Formula & System & Method & Remark & Reaction energy of the conversion [eV] \\
\hline
amorphous Al$_2$O$_3$ with an unpassivated surface & reaction Al* + SiCl4(g) → [1 Si in Al's place, with 1 Cl adsorbed]* + AlCl3(g) at a top Al atom (originally bonded to 3 O), 1.11 nm² supercell & r2SCAN+rVV10 & not checked against measurements; one patch of a glass that a learned potential made & -1.37 \\
In$_2$O$_3$ (bixbyite), (111) surface, no adsorbates & reaction In* + TaCl5(g) → [1 Ta in In's place, with 2 Cl adsorbed]* + InCl3(g) at a top In atom (originally bonded to 5 O), 1.78 nm² supercell & r2SCAN+rVV10 & not checked against measurements & -3.98 \\